{"compound": "monoclinic ordered MoS1.5Se0.5", "space_group": "Pm", "system": "ultrathin sheet, 1 ML", "method": "rev-vdW-DF2", "remark": "doubtful", "conduction band minimum below the vacuum level [eV]": 4.09}